Computed values

formula & space group & system & method & remark & result \\
\hline
CuGePS & R3m, #160 & holes & r2SCAN+SOC & The undoped crystal's own electrons and holes change the coefficient by 10 μV/K or more up to 10¹⁹ per cm³ at 300 K, up to 10²⁰ at 600 K and up to 10²⁰ at 900 K, and the second set's often at heavier doping and lower temperature too. Those values, of which some even have their sign reversed, hang on the gap, and on giving electrons and holes the same relaxation time. r2SCAN usually makes a gap too narrow. HSE06 gives these bands a gap of 0.63 eV & highest power factor over relaxation time (300 K) 9.1 ×10¹⁰ W/(m K² s); highest power factor over relaxation time (600 K) 22 ×10¹⁰ W/(m K² s); highest power factor over relaxation time (900 K) 36 ×10¹⁰ W/(m K² s) \\
BaNiF6 & R-3m & electrons & r2SCAN+U+SOC & - & highest power factor over relaxation time (300 K) 37 ×10¹⁰ W/(m K² s); highest power factor over relaxation time (600 K) 41 ×10¹⁰ W/(m K² s); highest power factor over relaxation time (900 K) 35 ×10¹⁰ W/(m K² s) \\
Pb$_2$(SeO$_4$)F$_2$ & C2/c, #15 & negative charge carriers (e⁻) & r2SCAN+SOC & - & highest power factor over relaxation time (with a coefficient of at least 100 microvolt per K, 300 K) 13 ×10¹⁰ W/(m K² s) \\
LuAP (lutetium orthoaluminate) & - & negative charge carriers (e⁻) & r2SCAN+SOC & - & highest power factor over relaxation time (300 K) 8.6 ×10¹⁰ W/(m K² s); highest power factor over relaxation time (600 K) 21 ×10¹⁰ W/(m K² s); highest power factor over relaxation time (900 K) 33 ×10¹⁰ W/(m K² s) \\